vdW-DF2 gives AlInGaBAs4 (Pm) (under an applied pressure of 6 GPa) (remark: without LO-TO splitting) a maximum zone-center phonon frequency (no LO-TO splitting) of 548 1/cm.
DFT (PBEsol) predicts that ScNbV2P2 (I4mm) (remark: without LO-TO splitting) has a maximum zone-center phonon frequency (no LO-TO splitting) of 393 1/cm.